First-principles data

monoclinic hafnium(IV) oxide (P2₁/c, no. 14), (Hᵢ–F_{O}) defect complex, O site with 3 Hf ligands, mean bond length 2.08 Å, net spin moment 1 μB when the charge is +1 and 0 μB when it is 0, metastable geometry at charge 0 | HSE06 (remark: one charge is never the lowest (negative U); a lower electronic state was found; such energies were too low in their lab check) | vertical photoionisation energy for electron release from charge state 0 1.07 eV